r2SCAN+rVV10 predicts that a Cl atom (bonded to Ir of the surface) of reacted SOCl2 (split into ClOS (on Ir and O) and Cl (on Ir)) on 0.25 ML O(fcc)/Ir(111)-(2×2) (adsorbate coverage of 0.98 per nm²) (remark: other products may be lower) has a r(Cl_ads–Ir_surf) of 2.39 Å and a vertical position with respect to the top non-H surface atom prior to adsorption of 1.1 Å.